First-principles data

Li₂CrFeO₄ (I4̄m2) by PBE => crystal density 4.325 g/cm3, mean nearest-neighbour (NN) spacing 2.008 Å, unit cell dimension a 4.025 Å, lattice parameter c 8.803 Å, mean distance between the chromium site and the 6 closest atoms 2.008 Å
MgCdCa2O4 (P3m1) by PBE => crystal density 3.785 g/cm3, mean nearest-neighbour (NN) spacing 2.180 Å, unit cell dimension a 3.913 Å, lattice parameter c 18.59 Å, mean distance between the calcium site and the 4 closest atoms 2.287 Å
W₃Mn (Pm3̄n) by PBEsol (remark: doubtful) => crystal density 17.33 g/cm3, mean nearest-neighbour (NN) spacing 2.512 Å, unit cell dimension a 4.880 Å, mean distance between the manganese site and the 12 closest atoms 2.728 Å
gamma-Si₃N₄ by PBE => crystal density 3.943 g/cm3, mean nearest-neighbour (NN) spacing 1.817 Å, unit cell dimension a 7.789 Å, average distance from the Si site to its first coordination shell 1.865 Å; vs observed: density = 4.03 g/cm³ (γ, spinel), a = 7.738 Å (γ, spinel)
KCaI₃ (P4/mbm) by r²SCAN => crystal density 3.477 g/cm3, mean nearest-neighbour (NN) spacing 3.230 Å, unit cell dimension a 8.417 Å, lattice parameter c 6.201 Å, mean distance between the calcium site and the 6 closest atoms 3.107 Å; vs observed: KCaI3 (Cmcm): density = 3.81 g/cm³
MnSe (I4̄m2) by PBE => crystal density 4.543 g/cm3, mean nearest-neighbour (NN) spacing 2.515 Å, unit cell dimension a 4.142 Å, lattice parameter c 5.704 Å, mean distance between the selenium site and the 4 closest atoms 2.515 Å; vs observed: MnSe (Fm-3m): density = 5.55 g/cm³ (288 K)
Al₇P₃Sb₄ (Imm2) by PBE => crystal density 3.526 g/cm3, mean nearest-neighbour (NN) spacing 2.536 Å, unit cell dimension a 4.187 Å, b-axis lattice constant 4.187 Å, lattice parameter c 41.30 Å, mean distance between the aluminum site and the 4 closest atoms 2.565 Å
HgS (P6₃mc) by LDA => crystal density 7.774 g/cm3, mean nearest-neighbour (NN) spacing 2.526 Å, unit cell dimension a 4.127 Å, lattice parameter c 13.48 Å, mean distance between the mercury site and the 4 closest atoms 2.527 Å; vs observed: HgS (cinnabar, P3121): density = 8.1 g/cm³